First-principles data

According to r2SCAN + spin-orbit coupling, Ba3 Hf1 S5 (space group I4/mcm, #140) has a SOC-induced valence-band spin splitting of 0.00 meV, a valence-band linear Rashba/Dresselhaus spin-splitting coefficient of 0.00 eV Å, a CB spin splitting of 0.00 meV and a spin-splitting coefficient αCB of 0.00 eV Å.